Calculated properties

PBE run on β-diniobium nitride in P-31m finished: density of electronic states g(E) within roughly 0.4 eV on either side of the Fermi level = 0.417 states/eV per atom
RPBE run on C2Pb3Si, neutral missing Si atom (VSi) in a sheet, 24-atom host supercell finished: density of electronic states g(E) within roughly 0.4 eV on either side of the Fermi level = 0.395 states/eV per atom
GFN1-xTB (tight binding) run on simple cubic germanium finished: density of electronic states g(E) within roughly 0.4 eV on either side of the Fermi level = 0.485 states/eV per atom
PW91 run on WMo3C4 in Pmm2 finished: density of electronic states g(E) within roughly 0.4 eV on either side of the Fermi level = 0.214 states/eV per atom
SCAN run on C2MoSi in P3m1, substitutional Al impurity at the Si site (AlSi) (site 2 of 2), 1 out of 8 finished: density of electronic states g(E) within roughly 0.4 eV on either side of the Fermi level = 0.395 states/eV per atom
rev-vdW-DF2 run on Ta3Ge5Si in C2 finished: density of electronic states g(E) within roughly 0.4 eV on either side of the Fermi level = 0.313 states/eV per atom
PBE+D3(BJ) run on Ge4InLa4Sn in P4/m finished: density of electronic states g(E) within roughly 0.4 eV on either side of the Fermi level = 0.481 states/eV per atom
PBEsol run on LiAg7 in Fm-3m finished: density of electronic states g(E) within roughly 0.4 eV on either side of the Fermi level = 0.277 states/eV per atom
TPSS run on C15 CaPt2 in Fd-3m, Au substituting for Pt, 25% Au finished: density of electronic states g(E) within roughly 0.4 eV on either side of the Fermi level = 0.520 states/eV per atom
PBEsol run on Ag4Al5Cu in P-6m2, substitutional Cd impurity at the Ag site (CdAg) (site 1 of 2), 8.33% Cd substitution finished: density of electronic states g(E) within roughly 0.4 eV on either side of the Fermi level = 0.283 states/eV per atom
r²SCAN run on AlN2Ni6Tl in P4/mmm, neutral missing Ni atom (VNi) (14-fold site), 40-atom host supercell finished: density of electronic states g(E) within roughly 0.4 eV on either side of the Fermi level = 0.492 states/eV per atom
PBEsol run on GeSi4Sn3 in R3m, neutral Si-on-Ge antisite defect (SiGe), 32-atom host supercell finished: density of electronic states g(E) within roughly 0.4 eV on either side of the Fermi level = 0.148 states/eV per atom
PBE run on CdMnO2 in Cm finished: density of electronic states g(E) within roughly 0.4 eV on either side of the Fermi level = 0.192 states/eV per atom, spin polarisation of the electronic states near the Fermi level = 69.18 %, largest single-site spin moment (m_max) = 4.325 Bohr magnetons
PBE run on niobium dioxide (NbO2), neutral missing O atom (VO) in a sheet, supercell of 36 atoms at an in-plane biaxial strain of +1% (remark: doubtful) finished: density of electronic states g(E) within roughly 0.4 eV on either side of the Fermi level = 0.374 states/eV per atom
LDA run on ReTa in Cmmm finished: density of electronic states g(E) within roughly 0.4 eV on either side of the Fermi level = 0.536 states/eV per atom
PBE run on HfTaMoSi6 in P2, Pb substituting for Ta, 1 in 4 finished: density of electronic states g(E) within roughly 0.4 eV on either side of the Fermi level = 0.336 states/eV per atom
PBEsol run on rock salt zirconium mononitride finished: density of electronic states g(E) within roughly 0.4 eV on either side of the Fermi level = 0.309 states/eV per atom
LDA run on FeLi2NiO4 in I-4m2 (remark: doubtful) finished: density of electronic states g(E) within roughly 0.4 eV on either side of the Fermi level = 0.557 states/eV per atom, spin polarisation of the electronic states near the Fermi level = -45.20 %
LAK run on Al2Cu in P-3m1, neutral missing Cu atom (VCu), 27-atom host supercell finished: density of electronic states g(E) within roughly 0.4 eV on either side of the Fermi level = 0.261 states/eV per atom
r²SCAN run on Hf2ZrTiSe8 in P-3m1 finished: density of electronic states g(E) within roughly 0.4 eV on either side of the Fermi level = 0.114 states/eV per atom
PBE+D3(BJ) run on TaSnS4 in P-3m1, neutral Sn-on-S antisite (next to 3 Ta), 24-atom cell finished: density of electronic states g(E) within roughly 0.4 eV on either side of the Fermi level = 0.375 states/eV per atom
PBEsol run on MgAl7 in R-3m, Au substituting for Mg, 1 in 4 finished: density of electronic states g(E) within roughly 0.4 eV on either side of the Fermi level = 0.396 states/eV per atom
optB88-vdW run on L12 NbZn3, neutral missing Zn atom (VZn), 32-atom host supercell finished: density of electronic states g(E) within roughly 0.4 eV on either side of the Fermi level = 0.453 states/eV per atom
r²SCAN run on Ag5CuSn2 in Pm, substitutional Pb impurity at the Sn site (PbSn) (site 1 of 2), 12.5% Pb substitution finished: density of electronic states g(E) within roughly 0.4 eV on either side of the Fermi level = 0.252 states/eV per atom